First-principles data

B2CS in I-42d by r2SCAN → effective mass of electrons 0.35 m_0
SnBiSe in P3m1, In substituting for Bi (next to 3 Bi and 3 Se), 1 in 8 by r2SCAN+rVV10 → lattice parameter a 4.301 Å, c lattice constant 11.04 Å, doped-site bond distance d$_{avg}$, averaged over the 6 nearest neighbours 3.032 Å, atomic volume change ΔΩ/Ω$_0$ -2.309 %
Cu3SbSe4 in I-42m, Ta substituting for Sb, 1 in 4 by r2SCAN+SOC → density of states within about 0.4 eV of the Fermi energy 0.311 states/eV per atom
L21 TaNi$_2$Ga (110), 6.3 Å thick layer by HSE06 → work function 4.50 eV